Computed values

| compound | space group | system | theory | remark | result |
|---|---|---|---|---|---|
| baddeleyite-type HfO2 | - | substitutional Sr impurity at the Hf site paired with an interstitial Li atom, lowest-energy configuration for each charge state | r2SCAN | not checked against measurements | relaxation volume in charge state -1 with the Fermi level at the valence band maximum 17.2 Å³; relaxation volume at charge -1, Fermi level at the bottom of the conduction band 16.3 Å³; formation energy shift per percent of tensile biaxial (001) strain, q = -1, at E_F = E_V -328 meV/%; strain derivative of the defect formation energy under uniaxial tension along [100], charge state -1, Fermi level at the VBM -163 meV/% |
| 4H-SiC | - | substitutional vanadium impurity at the Si site paired with a native C interstitial, lowest-energy configuration for each charge state | DD-r²SCAN | the spin is unsure; not checked against measurements | relaxation volume in charge state +1 with the Fermi level at the valence band maximum 12.6 Å³; relaxation volume at charge +1, Fermi level at the bottom of the conduction band 13.1 Å³; formation energy shift per percent of tensile biaxial (001) strain, q = +1, at E_F = E_V -314 meV/%; strain derivative of the defect formation energy under uniaxial tension along [100], charge state +1, Fermi level at the VBM -125 meV/% |
| theta-Al2O3 | - | substitutional Hf impurity at the Al site paired with an Al-site vacancy, lowest-energy structure on the migration pathway | HSE06 | a rival form or path lies close; not checked against measurements | relaxation volume in charge state -2 with the Fermi level at the valence band maximum 11.0 Å³; relaxation volume at charge -2, Fermi level at the bottom of the conduction band -3.6 Å³ |
| Ta2N | P-31m | B bound to the Ta vacancy, boron with 5 Ta and 2 N in its coordination shell | r2SCAN | rough, from a coarse k-mesh | defect relaxation volume 0.9 Å³ |
| m-ZrO2 | - | interstitial Ta atom, lowest-energy structure on the migration pathway | r2SCAN | a rival form or path lies close; not checked against measurements | relaxation volume in charge state +2 with the Fermi level at the valence band maximum 16.4 Å³; relaxation volume at charge +2, Fermi level at the bottom of the conduction band 16.6 Å³ |
| GaN | - | interstitial Mo atom, lowest-energy structure on the migration pathway | HSE06 | a rival form or path lies close; not checked against measurements | relaxation volume in charge state +2 with the Fermi level at the valence band maximum 17.7 Å³; relaxation volume at charge +2, Fermi level at the bottom of the conduction band 29.9 Å³ |
| InP | - | substitutional C impurity at the P site paired with a P antisite on the In site, lowest-energy configuration for each charge state | r2SCAN | - | relaxation volume in charge state -1 with the Fermi level at the valence band maximum -27.1 Å³; relaxation volume at charge -1, Fermi level at the bottom of the conduction band -40.8 Å³; formation energy shift per percent of tensile biaxial (001) strain, q = -1, at E_F = E_V 105 meV/%; dE_f/dε for uniaxial stress ∥ [110] (ε > 0 in tension, q = -1, E_F = E_VBM, min. over orientations) 51 meV/%; formation energy change per unit tensile strain under [110] uniaxial stress, highest value over orientations, q = -1, E_F at the valence band maximum 54 meV/% |
| Si | - | substitutional Pt dopant paired with a substitutional Sn dopant, lowest-energy configuration for each charge state | r2SCAN | - | relaxation volume in charge state +1 with the Fermi level at the valence band maximum 10.6 Å³; relaxation volume at charge +1, Fermi level at the bottom of the conduction band 7.8 Å³; min. slope of formation energy vs. (001) biaxial tensile strain across orientational variants of the defect, q = +1, E_F = VBM -122 meV/%; largest (most positive) strain derivative of the formation energy among defect orientations, (001) biaxial tension, charge state +1, Fermi level at the valence band maximum -61 meV/%; dE_f/dε for uniaxial stress ∥ [110] (ε > 0 in tension, q = +1, E_F = E_VBM, min. over orientations) -106 meV/%; formation energy change per unit tensile strain under [110] uniaxial stress, highest value over orientations, q = +1, E_F at the valence band maximum -9 meV/% |
| wurtzite AlN | P63mc | Ca on Al's site next to a vacancy of N, in its lowest form at each charge | DD-r²SCAN | not checked against measurements | relaxation volume in charge state +2 with the Fermi level at the valence band maximum 12.9 Å³; relaxation volume at charge +2, Fermi level at the bottom of the conduction band 26.9 Å³; formation energy shift per percent of tensile biaxial (001) strain, q = +2, at E_F = E_V -143 meV/%; dE_f/dε for uniaxial stress ∥ [100] (ε > 0 in tension, q = +2, E_F = E_VBM, min. over orientations) -53 meV/%; formation energy change per unit tensile strain under [100] uniaxial stress, highest value over orientations, q = +2, E_F at the valence band maximum -50 meV/% |
| cubic BAs | F-43m | Si on B's site next to a vacancy of B, in its lowest form at each charge | HSE06 | not checked against measurements | relaxation volume in charge state -1 with the Fermi level at the valence band maximum 10.8 Å³; relaxation volume at charge -1, Fermi level at the bottom of the conduction band 11.8 Å³; min. slope of formation energy vs. (001) biaxial tensile strain across orientational variants of the defect, q = -1, E_F = VBM -164 meV/%; largest (most positive) strain derivative of the formation energy among defect orientations, (001) biaxial tension, charge state -1, Fermi level at the valence band maximum -117 meV/%; dE_f/dε for uniaxial stress ∥ [110] (ε > 0 in tension, q = -1, E_F = E_VBM, min. over orientations) -114 meV/%; formation energy change per unit tensile strain under [110] uniaxial stress, highest value over orientations, q = -1, E_F at the valence band maximum -1 meV/% |